First-principles data

crystal & space group & theory & E$_{f}$ [eV/atom] \\
\hline
Ni$_{4}$CoFe$_{3}$B$_{4}$ & Aem2, No. 39 & r²SCAN & -0.24 \\